DFT results

Q: What does r2SCAN+U give for BaSr2CrO5 (I4/mcm)?
A: The rms vibrational amplitude of barium along a single axis at T = 298 K is 0.090 Å, the rms vibrational amplitude of strontium along a single axis at T = 298 K is 0.082 Å, the rms vibrational amplitude of chromium along a single axis at T = 298 K is 0.070 Å and the rms vibrational amplitude of oxygen along a single axis at T = 298 K is 0.111 Å.

Task: estimate the r²SCAN result for InAlP2 (No. 115).
Answer: pressure derivative of the highest mode frequency 8.4 cm-1/GPa, Grüneisen parameter of the highest-frequency mode 1.61, lowest mode Grüneisen parameter γi, excluding modes below 50 cm-1 -1.2 and bulk modulus of elasticity 79 GPa

Q: What does PBEsol give for Y5Zr3Ni16As12 (No. 189)?
A: The unscreened plasma frequency is 1.5 eV, the root-mean-square Fermi velocity is 0.15 ×10⁶ m/s, the spin-summed density of states at the Fermi energy is 0.58 per eV per atom, the λe-ph is 0.38, the λtr is 0.41 and the phonon energy at 50% of the integrated transport EPC strength λtr is 17 meV.

Q: What does r²SCAN give for Si3C (No. 115) (at 300 K) (remark: metallic, and in good metals electrons carry most of the heat; the lattice part leaves out scattering by electrons, so may be too high)?
A: The lattice contribution to the thermal conductivity is 89 W m⁻¹ K⁻¹, the isotope-pure lattice thermal conductivity (LTC) is 94 W m⁻¹ K⁻¹, the phonon thermal conductivity for a grain size of 100 nm is 34 W m⁻¹ K⁻¹, the lattice thermal diffusivity (D_lat) is 44 mm²/s, the volumetric heat capacity at constant volume is 2.01 MJ/(m³ K) and the heat-capacity-weighted anharmonic phonon linewidth as a percentage of frequency is 0.46.

Q: What does r2SCAN+rVV10 give for Ba2InBiO (No. 11) (at 300 K)?
A: The phonon frequency below which 50% of the heat is carried for a grain size of 100 nm is 39 1/cm and the phonon frequency below which 90% of the heat is carried for a grain size of 100 nm is 96 1/cm.

Q: What does HSE06 give for Cu2As4S3Cl2 (No. 11)?
A: The optical permittivity ε_opt is 5.84, the optical index n is 2.42, the double refraction is 0.163, the sub-gap reflectivity R is 0.172 and the electronic polarizability volume is 35.9 Å³ per formula unit.

Task: estimate the r²SCAN result for Sr5CaO6 (No. 12) (at 600 K).
Answer: lattice contribution to the thermal conductivity 3.2 W m⁻¹ K⁻¹, isotope-pure lattice thermal conductivity (LTC) 3.2 W m⁻¹ K⁻¹, phonon thermal conductivity for a grain size of 100 nm 2.3 W m⁻¹ K⁻¹, lattice thermal diffusivity (D_lat) 1.3 mm²/s, volumetric heat capacity at constant volume 2.42 MJ/(m³ K) and heat-capacity-weighted anharmonic phonon linewidth as a percentage of frequency 7.6

Task: estimate the r2SCAN + SOC result for electrons in matlockite-type SrClF (P4/nmm).
Answer: Seebeck coefficient (1e+18 cm⁻³ doping, 900 K) -566 μV/K, Seebeck coefficient (1e+19 cm⁻³ doping, 900 K) -368 μV/K and Seebeck coefficient (1e+20 cm⁻³ doping, 900 K) -182 μV/K

Task: estimate the r2SCAN+U and HSE06 result for ZnCoGeO4 (No. 91).
Answer: εs 10.1

Task: estimate the r²SCAN result for orthorhombic barium disilicate (at 300 K).
Answer: lattice contribution to the thermal conductivity 2.4 W m⁻¹ K⁻¹, isotope-pure lattice thermal conductivity (LTC) 2.5 W m⁻¹ K⁻¹, phonon thermal conductivity for a grain size of 100 nm 2.1 W m⁻¹ K⁻¹, lattice thermal diffusivity (D_lat) 1.3 mm²/s, volumetric heat capacity at constant volume 1.82 MJ/(m³ K) and heat-capacity-weighted anharmonic phonon linewidth as a percentage of frequency 2.8

Task: estimate the r²SCAN result for ScSnF7 (P21).
Answer: calculated bandgap energy 5.96 eV

Task: estimate the r²SCAN result for BaSrSi2 (No. 38).
Answer: Tc (μ* = 0.10) 0.00 K and Tc (μ* = 0.16) 0.00 K